Calculated properties

zirconium titanium platinum silicide ZrTiPt2Si2 (space group P-4m2, no. 115) by PBEsol+SOC => hole eff. mass (directional harmonic avg.) 0.595 m_0
rhombohedral indium monoselenide by HSE06+D3(BJ) => calculated lowest direct band-gap energy E_dir 1.148 eV; vs measured: smallest direct gap 1.35 eV (rhombohedral)
MnNi2Al3 (space group P4/mmm) by DFT-PBEsol => V/N 12.0 Å3/atom
magnesium telluride (space group R3m, no. 160) by BLYP => calculated electronic band gap 2.56 eV; vs measured: MgTe (phase not stated): band gap 3.49 eV
Ba-Au-Zn compound BaAuZn2 (space group R-3m, no. 166) by PET-OMAD-S (machine-learned potential) => V/N 24.0 Å3/atom
Ga4PAs3 (space group R3m, no. 160) by PET-MAD-S 1.6 (machine-learned potential) => formation enthalpy -0.46 eV per atom
nickel indium germanide Ni3In2Ge (space group P6/mmm, no. 191) by DFT-PBEsol => V/N 15.8 Å3/atom
BaSrMgTe3 (space group Cmcm) by DFT-PBEsol => hole eff. mass (directional harmonic avg.) 0.437 m_0
Cu-Sn compound CuSn2 (space group Pnnm, no. 58) by DFT-r2SCAN => D_calc 7.470 g/cm^3, mean nearest-neighbor separation 2.608 Å, unit-cell edge length a 5.335 Å, unit-cell edge length b 6.796 Å, c-axis lattice parameter 3.690 Å, average of the 6 shortest interatomic distances from the Cu site 2.631 Å
Mg3Be3Se4Te2 (space group P3m1, no. 156), on the lattice of Cd3Be3Se4Te2 by r2SCAN+SOC => calculated electronic band gap 1.50 eV
W2TiSiC4 (space group P3m1, no. 156), +1% biaxial strain in the (0001) plane by HISS => near-Fermi-level density of states (DOS, window half-width ≈ 0.2 eV) 0.357 states/eV per atom, strain energy Es 2.905 meV/atom, ⟨σ∥⟩ (tension positive) 3.859 GPa
Pt-Ni compound PtNi5 (space group Cmmm, no. 65), on the lattice of CoNi5 by EAM (force field) => lowest ω_opt(Γ) (< 0 if imaginary) 137.8 1/cm
MoIrZn (space group P4mm) by DFT-HSE06 => bulk modulus K 202 GPa
zirconium palladium aluminum silicide Zr3PdAl3Si2 (space group P-62m, no. 189) by DFT (LDA) => calculated electronic band gap 0.00 eV
ScZr2N2 (space group Immm) by DFT-r2SCAN => D_calc 5.848 g/cm^3, mean nearest-neighbor separation 2.247 Å, unit-cell edge length a 3.272 Å, unit-cell edge length b 4.529 Å, c-axis lattice parameter 9.790 Å, average of the 4 shortest interatomic distances from the Zr site 2.254 Å
Hg2Zn4TeSSe4 (space group C2, no. 5), +1.2% shear strain between [100] and [010] by DFT-PBEsol => strain energy Es 0.348 meV/atom, tangential stress 0.378 GPa